Q: What does DFT (r2SCAN) give for Ru solute in TaN (P-6m2, No. 187) (rich conditions defined by equilibrium with the elemental solids or by vacancy formation energies falling to zero, other intermetallic or compound phases disregarded) (remark: this method missed its lab check; may not be converged with the cell's size; this route is in doubt)?
A: The Q (V_N mechanism, equilibrium, Ta-rich, from the most stable site) is 8.80 eV and the equilibrium activation energy Q for diffusion via N vacancies in the N-rich limit, measured from its lowest-energy site is 16.76 eV.